Calculations on the pre-reactive complex in the gas-phase reaction of MoOF4 with SiH(NH2)3 to give MoH(O)F3 and SiF(NH2)3 (singlet; second reactant: a molecular model of a hydride on nitride; surface modeled: silicon nitride) with ωB97X-D3(BJ) yield a ΔS(298 K, 1 bar) relative to separated reactants of -167.1 J/(mol K), a Mo···N separation in the additional bonding contact between the reactants of 2.40 Å, a Mo-N MBO (additional reactant–reactant bond) of 0.41 and an overall charge on the first reactant's atoms by Hirshfeld (stockholder) partitioning of -0.16 e.
Calculations on the reactant complex of the gas-phase reaction CoCp(CO)2 + Si(OH)4 → Co(OSi(OH)3)(CO)2 + CpH (singlet; second reactant: a molecular model of a silanol, in a model with no Si-H; surface modeled: silica) with ωB97X-D3(BJ) yield a ΔS(298 K, 1 bar) relative to separated reactants of -171.6 J/(mol K) and an overall charge on the first reactant's atoms by Hirshfeld (stockholder) partitioning of 0.06 e.
Calculations on the reactant complex of the gas-phase ligand exchange ScCp3 + Al(CH3)3 → Sc(CH3)Cp2 + Al(CH3)2Cp (S = 0) with ωB97X-D3(BJ) yield a ΔS(298 K, 1 bar) relative to separated reactants of -159.8 J/(mol K) and an overall charge on the first reactant's atoms by Hirshfeld (stockholder) partitioning of 0.25 e.
Calculations on an intermediate of the gas-phase ligand exchange MoO2I2 + BH3 → MoH(O)2I + BH2I (singlet, whose only reacting bonds are the old Mo-I and the new Mo-H, off the path) with ωB97X-D3(BJ) yield a ΔS(298 K, 1 bar) relative to separated reactants of -129.0 J/(mol K), an O···B separation in the additional bonding contact between the reactants of 1.35 Å, an O-B MBO (additional reactant–reactant bond) of 1.11 and an overall charge on the first reactant's atoms by Hirshfeld (stockholder) partitioning of -0.06 e.